| Crystal | Method | Shortest C-Ir distance (adsorbate C, surface Ir) [Å] | Shortest O-Ir distance (adsorbate O, surface Ir) [Å] | Longest C–C bond in the adsorbed species [Å] | r(C–O) within the adsorbate [Å] |
|---|---|---|---|---|---|
| CH2CCH(CH2)O on the (100) surface of iridium | rev-vdW-DF2 | 2.04 | 1.94 | 1.54 | 1.41 |